* strontium palladium phosphide SrPd<sub>3</sub>P [Pm], Se at the P position, on 1 of 6 sublattice sites: DFT-r2SCAN length of lattice vector a 4.477 Å, cell parameter along the b axis 4.425 Å, unit-cell edge length c 4.855 Å, average of the 6 shortest interatomic distances from the doping site 2.504 Å, relative change in volume per atom 1.754 %
* Ge [P-3m1], substitutional Ti, on 1 of 36 sublattice sites: DFT-r2SCAN length of lattice vector a 4.007 Å, unit-cell edge length c 6.621 Å, average of the 4 shortest interatomic distances from the doping site 2.517 Å, relative change in volume per atom 0.995 %